{"compound": "C4H3N3O4Zn", "space_group": "Pca21", "method": "r²SCAN+rVV10", "bulk over shear modulus": 3.69, "longitudinal sound speed [km/s]": 3.53, "transverse sound speed [km/s]": 1.58, "mean sound speed [km/s]": 1.78, "Debye temperature [K]": 236, "minimum lattice thermal conductivity [W/(m K)]": 0.74}
{"compound": "Ir6NbZr", "space_group": "P4/mmm", "method": "DFT-r2SCAN", "remark": "metallic, and in good metals electrons carry most of the heat", "bulk over shear modulus": 1.62, "longitudinal sound speed [km/s]": 5.58, "transverse sound speed [km/s]": 3.25, "mean sound speed [km/s]": 3.60, "Debye temperature [K]": 433, "minimum lattice thermal conductivity [W/(m K)]": 1.1}
{"compound": "Mg2NiCuGa4", "space_group": "Amm2", "method": "DFT-r2SCAN", "remark": "metallic, and in good metals electrons carry most of the heat", "bulk over shear modulus": 1.87, "longitudinal sound speed [km/s]": 5.09, "transverse sound speed [km/s]": 2.85, "mean sound speed [km/s]": 3.17, "Debye temperature [K]": 378, "minimum lattice thermal conductivity [W/(m K)]": 0.96}
{"compound": "Ru3Co", "space_group": "Pmmn", "method": "DFT-r2SCAN", "remark": "metallic, and in good metals electrons carry most of the heat", "bulk over shear modulus": 1.92, "longitudinal sound speed [km/s]": 6.49, "transverse sound speed [km/s]": 3.60, "mean sound speed [km/s]": 4.01, "Debye temperature [K]": 510, "minimum lattice thermal conductivity [W/(m K)]": 1.4}